DFT results

According to r²SCAN+U, calcium chromium oxide (CaCr<sub>3</sub>O<sub>4</sub>) [Pm-3n] has a shear modulus of elasticity of 76 GPa and a Young modulus of 197 GPa. According to DFT (r2SCAN), zirconium tin oxide (ZrSn<sub>2</sub>O<sub>6</sub>) [P4<sub>2</sub>/mnm] has a shear modulus of elasticity of 97 GPa and a Young modulus of 252 GPa.